First-principles data

Calculations on the Co$_\text{Ti}$ defect in GaTiF$_{6}$ (R$\bar{3}$, rhombohedral) (1 in 4) with r²SCAN+rVV10 (remark: doubtful: the run may have ended in a false, metastable or unconverged electronic or spin state) yield a substitution energy of 3.62 eV.

Calculations on V substituting for Ti (site 2 of 2) in Zr2Ti4CrN7 (I4/mmm) (5% V) with HSE06 (remark: not the ground state; doubtful) yield a net spin moment of the cell of 14.72 μB.

With PET-OMat-S (machine-learned potential), we obtain for Sn$_{2}$Au$_{4}$La$_{3}$ (C2/m, monoclinic) a volume of 25.7 Å³/atom.

With rev-vdW-DF2, we obtain for Sn$_{4}$AsSeS$_{2}$ (P2/m, monoclinic) a density of states within about 0.4 eV of the Fermi level of 0.379 states/eV per atom.

Calculations on Ge4Ga4Bi4SeS3 (P3m1) with r²SCAN+D3(BJ) yield a formation energy of -0.22 eV/atom.

With r²SCAN, we obtain for an ultrathin sheet of VTi$_{3}$Te$_{8}$ (R$\bar{3}$m, rhombohedral) (1 layer) a work function of 5.06 eV.

Calculations on double perovskite MoNiBa$_{2}$O$_{6}$ (Fm$\bar{3}$m, cubic) with MACE-MPA-0 (machine-learned potential) yield a shear modulus (Hill average) of 62.10 GPa, a Young's modulus (Hill average) of 158.2 GPa, an elastic constant C11 of 178.2 GPa, an elastic constant C12 of 85.92 GPa, an elastic constant C44 of 75.76 GPa and a Poisson's ratio (Hill average) of 0.274.

With HSE06, we obtain for Hg$_{3}$Zn$_{5}$Mg$_{2}$S$_{6}$Se$_{4}$ (C2, monoclinic) a formation energy of -0.80 eV/atom.

Calculations on Zr$_{2}$ScN$_{3}$(10$\bar{1}$0) surface (P$\bar{3}$m1, trigonal) (5.5 Å film) with r²SCAN yield a calculated band gap of 0.00 eV.

With HSE03, we obtain for a neutral Cd vacancy (site 1 of 2) in CdO (P63mc) (32-atom cell) (remark: doubtful) a net spin moment of the cell of 2 μB.

With LDA, we obtain for Mg5ZnGa4 (P4/mmm) a density of states within about 0.2 eV of the Fermi level of 0.354 states/eV per atom.

With PET-MAD-S 1.6 (machine-learned potential), we obtain for Al$_{4}$Ir$_{8}$WMo$_{2}$Nb (I4/mmm, tetragonal) a shear modulus (Hill average) of 139.8 GPa, a Young's modulus (Hill average) of 345.9 GPa, a highest zone-centre vibration of the computed cell of 410.9 cm⁻¹, an energy of mixing from MoWIr4Al2 and NbMoIr4Al2 in the P4/mmm structure of -1.402 meV/atom, a Poisson's ratio (Hill average) of 0.237 and a longitudinal speed of sound in a polycrystal of 5.145 km/s.

Calculations on the Br$_\text{Se}$ defect (next to 3 Ta) in TaZrSe$_{4}$ (P$\bar{3}$m1, trigonal) (1 in 16) with rVV10 yield a substitution energy of -0.75 eV.

With r²SCAN, we obtain for RhIrSrO$_{6}$ (P312, trigonal) a density of 6.351 g/cm³, a mean distance to the nearest neighbour of 2.008 Å, a lattice constant a of 5.253 Å, a lattice constant c of 5.238 Å and a mean distance from Rh to its 6 nearest neighbours of 1.973 Å.

Calculations on a neutral Zn vacancy in Zr3ZnIn2 (P4/mmm) (24-atom cell) with r²SCAN yield a mean outward shift of the defect site's first shell of neighbours of -0.026 Å and a largest shift of a host atom of 0.049 Å.

With r²SCAN, we obtain for AuSrP(11$\bar{2}$0) surface (P$\bar{6}$m2, hexagonal) (8.6 Å film) a calculated smallest direct gap of 0.548 eV.